Simulation summary

ordered ZnGa0.5Al0.5 (C2/m) (+2.4% biaxial strain parallel to (001)) was studied in HSE06, where its volume per atom equals 16.6 Å3/atom.

Within HSE06, Mo2W5 (R-3m) is found to have a bulk elastic modulus of 322 GPa.

Within PET-MAD-S 1.6 (machine-learned potential), Pt10PbSi (Pmmm) is found to have a G_VRH of 38.58 GPa, a Young's modulus E in the Hill approximation of 108.7 GPa, a VRH Poisson's ratio of 0.408, an isotropic aggregate VP of 3.603 km/s, a polycrystalline transverse sound velocity of 1.418 km/s and a Debye temperature (elastic) of 190.8 K.

Pb4S2SeTe (I-42m) was studied in RPA@r2SCAN, where its formation energy per atom equals -0.31 eV per atom.

Cl6CrMgRb (P312) (FM state) was studied in LDA, where its maximum spin magnetic moment on a single atom equals 2.695 μ_B.

Mo3Ni2O8 (P63mc) was studied in MS-PBEl (remark: doubtful: a label or description may not fit the structure that was computed), where its magnetic moment equals 0.31 Bohr magnetons per atom.

ordered Hg0.25Zn0.75Se0.75Te0.25 (Imm2) was studied in r2SCAN, where its effective mass of electrons equals 0.08 m0.

Cs2S3Si (C2/m) (+1% axial strain in the [100] direction) was studied in HSE06, where its effective mass of electrons equals 1.33 m0.

Within PET-OMat-S (machine-learned potential), Co3RuY2 (R-3m) (remark: without LO-TO splitting) is found to have a highest optical phonon frequency at Γ of 237 cm-1.

Within MS0, Ir4Nb5Pd (P4/mmm) (-2% axial strain in the [001] direction) is found to have a N(E) within ~0.2 eV of EF of 0.778 states/eV per atom.

Ge3SiC4 (P-6m2) was studied in GLLB-SC, where its hole effective mass (harmonic mean over directions) equals 0.842 m0.

ordered Hf0.25Zr0.25Ti0.5Si2 (Pm) was studied in optB88-vdW, where its N(E) within ~0.4 eV of EF equals 0.295 states/eV per atom.